r²SCAN predicts that orthorhombic intermetallic Ba2Ga3Sn [Pmm2, no. 25] has a magnetic moment per atom of 0.0 μ_B/atom.
r²SCAN gives Ca3Cu8Sn4 [P63mc] a magnetic moment per atom of 0.0 μ_B/atom.
r²SCAN gives monoclinic Sr2BiTaO6 (strontium bismuth tantalum oxide) [C2/m, no. 12] a magnetic moment per atom of 0.0 μ_B/atom.
r²SCAN predicts that orthorhombic BaSi6ON8 [Imm2, no. 44] has a magnetic moment per atom of 0.0 μ_B/atom.